Relaxed structures from a DFT study of Se on P's site at the P core of the 30° Shockley partial in InP (F-43m)

They can include metastable forms and reference structures, such as a clean host or a free molecule. Learned potentials proposed many of the starting structures, and made any amorphous part.

The defect in the dipole's cell (In288P287Se, charge +1), relaxed in r2SCAN:
576
Lattice="22.3452 -20.4671 0.9988 21.172 20.4671 -0.9253 0 0 16.707" pbc="T T T"
P 13.006 9.793 -0.406
In 27.548 7.214 -0.256
P 27.509 9.772 -0.256
In 15.435 10.635 -0.275
In 29.902 10.635 -0.338
P 17.894 6.391 -0.228
P 25.141 6.372 -0.196
In 20.315 7.23 -0.192
P 20.284 9.783 -0.207
In 22.697 10.628 -0.202
P 15.467 13.194 -0.249
P 22.698 13.185 -0.162
In 17.89 14.044 -0.171
In 25.101 14.035 -0.197
In 25.22 3.817 -0.136
P 17.965 16.601 -0.077
P 25.127 16.59 -0.113
In 20.386 17.47 -0.054
In 22.945 0.416 0.022
P 13.524 -0.46 0.134
In 15.871 0.454 0.05
P 18.301 -3.841 0.221
In 20.721 -2.981 0.174
In 28.001 -2.979 0.234
P 15.972 -7.25 0.375
P 30.53 -7.226 0.391
P 32.976 -3.739 0.368
In 13.466 -2.975 0.431
In 11.168 -6.586 0.504
In 32.95 -6.318 0.483
P 11.197 -4.065 0.493
P 8.731 -7.287 0.622
In 6.338 -3.004 0.741
In 35.417 -2.926 0.849
P 6.393 -0.441 0.877
In 4.057 0.471 0.996
P 42.964 -0.44 1.102
In 40.569 0.423 1.169
P 4.407 3.005 1.247
P 35.62 -0.394 1.281
In 6.856 3.839 1.306
P 6.922 6.393 1.421
In 35.926 3.882 1.519
P 9.974 -0.636 1.639
P 35.969 6.435 1.56
In 9.358 7.212 1.617
P 11.893 2.927 1.714
P 33.521 3.127 1.69
In 31.144 7.281 1.703
P 31.127 9.829 1.732
In 11.796 10.677 1.664
In 14.303 3.834 1.845
P 14.245 6.387 1.762
P 28.76 6.384 1.827
P 16.654 9.789 1.824
In 26.308 10.624 1.84
In 28.826 3.823 1.888
P 21.524 6.378 1.903
In 16.67 7.233 1.851
In 23.936 7.223 1.893
P 23.902 9.779 1.883
In 19.074 10.635 1.881
P 19.091 13.192 1.92
P 26.301 13.181 1.876
In 21.505 14.045 1.936
P 31.264 -0.453 1.979
P 19.184 2.979 1.953
P 26.426 2.969 1.956
In 21.6 3.825 1.968
P 21.565 16.602 2.03
In 23.973 17.469 2.003
P 24.175 -0.442 2.108
In 19.358 0.435 2.136
In 26.578 0.415 2.07
P 16.952 -0.419 2.193
In 12.237 0.424 2.151
P 19.531 -17.483 2.3
In 21.937 -16.621 2.252
P 22.007 -14.062 2.337
In 24.422 -13.211 2.342
In 22.004 -6.395 2.34
P 21.932 -3.839 2.265
In 17.112 -2.964 2.311
In 24.349 -2.991 2.269
In 33.509 0.66 2.332
In 17.202 -13.204 2.401
P 24.447 -10.652 2.373
P 17.208 -10.646 2.436
In 19.616 -9.8 2.378
In 26.868 -9.806 2.417
P 19.589 -7.24 2.362
P 26.858 -7.247 2.385
P 14.724 -3.858 2.431
P 29.233 -3.838 2.355
In 31.654 -2.95 2.393
In 14.741 -6.421 2.466
In 29.281 -6.394 2.459
In 9.945 -3.099 2.49
P 31.728 -10.682 2.56
In 12.371 -9.835 2.572
P 12.352 -7.279 2.621
P 34.164 -7.216 2.599
In 7.526 -6.439 2.721
In 36.599 -6.397 2.827
P 7.55 -3.887 2.779
In 7.815 0.437 2.81
P 36.659 -3.838 2.919
In 39.105 -3.008 3.018
P 2.976 -0.439 3.103
P 39.373 -0.459 3.239
In 0.585 0.435 3.163
In 36.981 0.372 3.35
P 8.134 2.933 3.377
P 37.099 2.957 3.572
In 10.589 3.731 3.744
P 10.585 6.312 3.727
In 34.773 7.261 3.666
In 32.378 3.984 3.806
P 32.343 6.514 3.795
In 13.001 7.219 3.833
P 13.006 9.79 3.771
In 29.921 10.653 3.833
In 27.555 7.234 3.917
P 27.522 9.791 3.919
In 15.432 10.641 3.902
P 15.455 13.202 3.929
P 15.527 2.975 3.97
P 30.034 2.966 3.963
In 17.956 3.823 4.027
In 25.219 3.823 4.037
P 17.888 6.377 3.951
P 25.15 6.379 3.978
In 20.309 7.225 3.986
P 20.286 9.781 3.97
In 22.699 10.633 3.975
P 22.713 13.192 4.014
In 17.88 14.043 4.011
In 25.12 14.05 3.979
In 30.122 0.386 4.106
P 22.815 2.971 4.063
P 17.944 16.6 4.114
P 25.188 16.613 4.062
In 20.363 17.464 4.127
P 27.731 -0.452 4.196
P 20.584 -0.436 4.207
In 15.66 0.436 4.243
In 22.981 0.421 4.188
P 23.132 -17.474 4.338
In 25.55 -16.611 4.343
In 20.727 -2.986 4.347
In 18.318 -16.633 4.398
P 25.63 -14.054 4.435
In 20.798 -13.212 4.431
P 23.21 -7.244 4.437
P 18.323 -3.841 4.381
P 25.565 -3.847 4.377
In 27.987 -2.993 4.418
P 13.222 -0.433 4.369
P 18.391 -14.068 4.476
In 28.053 -13.206 4.501
P 20.816 -10.65 4.465
P 28.093 -10.645 4.516
In 16.001 -9.808 4.532
In 23.231 -9.802 4.457
P 15.979 -7.252 4.525
In 18.381 -6.397 4.451
In 25.631 -6.402 4.462
P 32.991 -3.728 4.542
In 13.47 -2.981 4.493
P 13.602 -10.66 4.626
In 30.52 -9.792 4.628
P 30.534 -7.221 4.567
In 11.105 -6.363 4.681
In 32.955 -6.31 4.658
P 11.056 -3.77 4.691
P 8.728 -7.259 4.798
In 6.426 -2.997 4.912
In 35.458 -2.969 5.02
P 6.737 -0.439 5.001
In 4.29 0.43 5.138
In 33.594 0.653 5.131
P 42.884 -0.443 5.293
In 40.493 0.427 5.373
P 4.446 2.983 5.413
P 35.841 -0.471 5.483
In 6.881 3.821 5.463
P 6.934 6.382 5.583
In 35.953 3.89 5.677
P 35.978 6.441 5.742
In 9.363 7.212 5.784
In 11.795 10.679 5.838
P 11.84 2.89 5.923
P 33.565 3.104 5.861
P 14.23 6.364 5.944
In 31.137 7.293 5.901
P 31.125 9.838 5.913
In 14.272 3.803 6.031
In 28.814 3.829 6.029
P 28.755 6.389 5.999
In 16.658 7.221 6.026
P 16.649 9.78 5.996
In 26.308 10.618 6.016
P 19.191 2.978 6.126
P 26.417 2.969 6.13
In 21.605 3.824 6.143
P 21.526 6.377 6.078
In 23.939 7.221 6.066
P 23.901 9.776 6.059
In 19.071 10.628 6.055
P 19.094 13.186 6.092
P 26.295 13.173 6.059
In 21.507 14.044 6.107
P 31.47 -0.382 6.18
P 21.573 16.603 6.194
In 23.98 17.478 6.159
P 16.971 -0.434 6.28
P 24.149 -0.446 6.301
In 19.367 0.431 6.267
In 26.541 0.416 6.271
In 21.922 -16.617 6.431
P 21.928 -3.84 6.448
P 19.514 -17.481 6.477
P 22.002 -14.058 6.514
In 24.415 -13.2 6.52
P 24.449 -10.642 6.548
P 19.583 -7.238 6.544
In 21.997 -6.395 6.521
P 14.716 -3.861 6.536
P 29.261 -3.815 6.528
In 17.106 -2.984 6.454
In 24.343 -2.994 6.451
In 17.208 -13.195 6.576
P 17.206 -10.638 6.614
In 19.614 -9.796 6.558
In 26.871 -9.796 6.596
P 26.868 -7.236 6.561
In 14.755 -6.418 6.608
In 29.293 -6.376 6.635
In 31.684 -2.906 6.569
In 12.097 0.41 6.564
P 31.73 -10.683 6.734
In 12.371 -9.832 6.704
P 12.359 -7.28 6.7
P 34.162 -7.216 6.775
In 7.52 -6.453 6.907
In 9.92 -3.1 6.92
In 36.596 -6.4 7.017
P 7.526 -3.905 7
P 36.646 -3.843 7.127
In 39.085 -2.993 7.208
P 3.006 -0.427 7.191
In 7.678 0.452 7.232
In 0.609 0.436 7.279
P 39.311 -0.441 7.463
In 36.919 0.451 7.605
P 8.089 2.969 7.58
P 9.93 -0.627 7.743
P 37.1 3.007 7.762
In 34.76 7.274 7.841
In 10.556 3.755 7.935
P 10.575 6.329 7.905
P 13.006 9.794 7.947
In 32.365 3.899 7.953
P 32.352 6.455 7.961
In 12.996 7.224 8.009
In 29.904 10.638 8.012
P 15.556 2.982 8.14
P 29.998 3 8.128
P 17.895 6.391 8.125
In 27.548 7.216 8.097
P 20.284 9.784 8.147
P 27.511 9.773 8.097
In 15.435 10.635 8.078
P 15.467 13.195 8.105
In 30.179 0.452 8.21
P 22.812 2.968 8.243
In 17.971 3.843 8.195
In 25.22 3.818 8.217
P 25.142 6.373 8.157
In 20.315 7.23 8.161
In 22.697 10.629 8.151
P 22.697 13.185 8.192
In 17.891 14.044 8.182
In 25.101 14.035 8.156
P 25.128 16.59 8.241
P 27.784 -0.435 8.343
P 17.965 16.601 8.277
In 20.386 17.47 8.299
P 20.537 -0.431 8.39
In 22.945 0.416 8.375
In 15.859 0.452 8.379
P 23.139 -17.475 8.503
In 25.56 -16.613 8.5
In 20.709 -2.981 8.52
P 13.524 -0.477 8.49
In 18.33 -16.622 8.584
P 25.633 -14.057 8.6
In 20.801 -13.208 8.611
P 20.822 -10.648 8.64
In 23.236 -9.8 8.636
P 23.218 -7.242 8.611
In 18.366 -6.392 8.628
In 25.638 -6.394 8.636
P 18.3 -3.834 8.555
P 25.58 -3.838 8.55
In 13.541 -3.03 8.633
In 28.001 -2.979 8.587
P 18.395 -14.06 8.654
In 28.06 -13.219 8.667
P 28.093 -10.655 8.69
In 15.984 -9.803 8.705
P 15.958 -7.242 8.701
P 30.531 -7.227 8.744
P 32.976 -3.74 8.721
P 13.574 -10.633 8.8
In 30.519 -9.799 8.803
In 11.168 -6.571 8.834
In 32.951 -6.319 8.836
P 11.226 -4.053 8.85
P 8.733 -7.285 8.975
In 6.34 -3.004 9.092
In 35.417 -2.926 9.203
P 6.393 -0.441 9.228
In 4.057 0.471 9.349
P 42.964 -0.44 9.455
In 40.568 0.423 9.522
P 35.62 -0.394 9.634
P 4.407 3.005 9.6
In 6.856 3.839 9.658
P 6.922 6.393 9.774
In 35.926 3.882 9.872
P 35.969 6.436 9.912
P 9.973 -0.634 9.986
P 33.521 3.127 10.043
In 9.358 7.212 9.969
In 11.796 10.677 10.017
P 11.891 2.935 10.067
P 14.245 6.39 10.116
In 31.144 7.28 10.055
P 31.127 9.829 10.084
In 14.303 3.837 10.193
In 28.826 3.823 10.241
P 28.76 6.384 10.18
In 16.671 7.234 10.203
In 23.937 7.223 10.246
P 16.654 9.79 10.177
P 23.902 9.779 10.236
In 19.075 10.635 10.234
In 26.309 10.624 10.192
P 26.302 13.181 10.23
P 31.263 -0.454 10.331
P 19.185 2.98 10.305
P 26.426 2.969 10.31
In 21.601 3.826 10.32
P 21.524 6.378 10.256
P 19.091 13.192 10.274
In 21.505 14.045 10.29
In 26.578 0.415 10.424
P 21.565 16.603 10.384
In 23.973 17.469 10.355
P 16.951 -0.418 10.53
P 24.175 -0.442 10.461
In 12.236 0.43 10.479
In 19.357 0.435 10.482
In 21.936 -16.621 10.605
P 21.935 -3.84 10.609
In 17.113 -2.963 10.637
In 24.351 -2.991 10.621
P 19.531 -17.483 10.653
P 22.007 -14.062 10.689
In 24.422 -13.211 10.695
P 24.447 -10.652 10.725
In 19.615 -9.8 10.729
P 19.587 -7.241 10.709
P 26.858 -7.247 10.737
In 22.003 -6.395 10.691
P 14.724 -3.857 10.744
P 29.233 -3.838 10.709
In 31.654 -2.95 10.746
In 33.509 0.659 10.686
In 17.201 -13.201 10.752
P 17.206 -10.643 10.777
In 26.868 -9.806 10.77
In 14.741 -6.42 10.791
In 29.281 -6.394 10.812
In 9.944 -3.101 10.82
P 31.728 -10.682 10.914
In 12.371 -9.833 10.918
P 12.352 -7.278 10.958
P 34.164 -7.216 10.953
In 7.526 -6.439 11.069
P 7.552 -3.886 11.133
In 36.599 -6.396 11.181
In 7.817 0.437 11.159
P 36.659 -3.838 11.273
In 39.105 -3.008 11.372
P 2.975 -0.439 11.456
In 0.585 0.436 11.517
P 39.372 -0.459 11.592
In 36.98 0.372 11.704
P 8.133 2.933 11.73
P 37.099 2.958 11.925
In 34.773 7.26 12.018
In 10.585 3.735 12.093
P 10.584 6.315 12.081
P 32.343 6.514 12.148
P 13.006 9.79 12.125
In 32.379 3.983 12.159
In 13.001 7.219 12.187
In 29.921 10.651 12.183
P 15.528 2.98 12.322
P 30.034 2.966 12.316
P 17.888 6.379 12.304
P 25.15 6.379 12.331
In 20.309 7.226 12.339
In 27.555 7.233 12.27
P 20.286 9.782 12.323
P 27.521 9.791 12.272
In 15.431 10.641 12.255
In 22.7 10.633 12.328
P 15.455 13.202 12.282
In 25.121 14.05 12.333
P 22.814 2.971 12.416
In 17.958 3.826 12.377
In 25.219 3.822 12.39
P 22.714 13.193 12.367
In 17.88 14.043 12.364
P 25.187 16.613 12.415
P 27.732 -0.452 12.55
In 22.981 0.421 12.541
In 30.123 0.386 12.459
P 17.943 16.6 12.467
In 20.362 17.465 12.481
P 20.582 -0.437 12.559
In 15.669 0.442 12.571
P 23.132 -17.474 12.691
In 25.55 -16.611 12.695
P 18.33 -3.851 12.71
P 25.565 -3.847 12.73
In 20.743 -2.986 12.691
In 13.392 -2.929 12.685
P 13.218 -0.396 12.721
In 18.318 -16.632 12.751
P 18.39 -14.067 12.828
P 25.63 -14.054 12.788
In 20.798 -13.214 12.784
P 20.816 -10.652 12.815
In 23.232 -9.803 12.81
P 23.212 -7.245 12.787
In 18.398 -6.409 12.807
In 25.633 -6.402 12.814
In 27.987 -2.993 12.772
In 28.053 -13.206 12.854
P 28.093 -10.645 12.87
In 16.005 -9.823 12.876
P 15.987 -7.255 12.856
P 30.534 -7.221 12.92
P 32.991 -3.728 12.895
P 13.601 -10.658 12.976
In 30.52 -9.793 12.982
In 11.105 -6.373 13.01
In 32.954 -6.31 13.011
P 11.04 -3.776 13.045
P 8.728 -7.259 13.15
In 6.423 -2.995 13.261
In 35.458 -2.969 13.374
P 6.738 -0.438 13.353
In 4.289 0.43 13.491
In 33.595 0.652 13.484
P 42.883 -0.443 13.646
In 40.493 0.427 13.726
P 35.841 -0.471 13.838
P 4.445 2.984 13.767
In 6.88 3.823 13.815
P 6.933 6.383 13.937
In 35.953 3.89 14.031
P 35.977 6.442 14.095
In 9.363 7.212 14.138
P 33.565 3.104 14.216
In 11.795 10.679 14.192
P 11.838 2.895 14.277
P 14.23 6.362 14.298
In 31.136 7.289 14.255
P 31.12 9.836 14.267
In 14.273 3.801 14.386
In 28.814 3.828 14.383
P 21.527 6.378 14.432
P 28.754 6.388 14.353
In 16.658 7.221 14.379
In 23.939 7.221 14.42
P 16.648 9.78 14.35
P 23.901 9.776 14.413
In 19.071 10.628 14.409
In 26.308 10.619 14.369
P 19.094 13.186 14.445
P 26.297 13.174 14.413
P 31.47 -0.381 14.534
P 19.191 2.983 14.48
P 26.416 2.969 14.483
In 21.608 3.825 14.497
In 21.507 14.044 14.46
P 21.572 16.603 14.548
In 23.979 17.479 14.512
P 16.964 -0.415 14.634
In 19.378 0.44 14.62
In 26.541 0.415 14.624
P 24.148 -0.446 14.654
P 19.514 -17.481 14.83
In 21.922 -16.617 14.784
P 21.927 -3.84 14.801
In 24.345 -2.994 14.805
In 17.257 -2.928 14.803
P 22.002 -14.059 14.867
In 17.208 -13.198 14.929
In 24.415 -13.2 14.873
P 24.449 -10.642 14.902
In 19.618 -9.806 14.911
In 26.871 -9.796 14.949
P 19.593 -7.245 14.897
P 26.868 -7.236 14.914
In 22.008 -6.396 14.874
Se 14.702 -3.858 14.886
P 29.26 -3.815 14.882
In 31.684 -2.906 14.922
In 12.076 0.419 14.923
P 17.206 -10.639 14.967
In 14.762 -6.59 14.967
In 29.293 -6.377 14.989
P 31.73 -10.683 15.088
In 12.366 -9.848 15.058
P 12.335 -7.284 15.054
P 34.161 -7.216 15.129
In 7.522 -6.453 15.26
In 9.907 -3.086 15.273
In 36.595 -6.399 15.371
P 7.521 -3.904 15.351
P 36.646 -3.843 15.481
P 3.006 -0.427 15.545
In 39.085 -2.993 15.561
In 0.608 0.436 15.633
In 7.669 0.457 15.586
P 39.312 -0.441 15.816
P 8.088 2.971 15.933
In 36.919 0.452 15.959
P 9.924 -0.622 16.104
P 37.1 3.008 16.116
In 34.76 7.272 16.195
In 10.554 3.756 16.293
In 32.365 3.899 16.307
P 10.575 6.329 16.26
P 32.351 6.455 16.315
In 12.997 7.223 16.364
P 15.556 2.978 16.496
P 29.998 3 16.482
In 30.18 0.452 16.564
P 22.811 2.967 16.597
In 17.972 3.843 16.553
P 20.535 -0.432 16.746
P 27.784 -0.435 16.696
P 23.139 -17.475 16.856
In 18.33 -16.623 16.937
In 25.559 -16.613 16.854
P 25.578 -3.838 16.905
P 18.395 -14.06 17.008
P 25.633 -14.057 16.953
In 20.802 -13.21 16.965
In 28.06 -13.219 17.021
P 28.093 -10.655 17.044
P 20.823 -10.65 16.996
In 23.237 -9.8 16.99
P 23.22 -7.242 16.967
In 18.384 -6.405 16.98
In 25.64 -6.394 16.991
In 15.991 -9.821 17.069
P 13.575 -10.632 17.156
In 30.519 -9.799 17.157
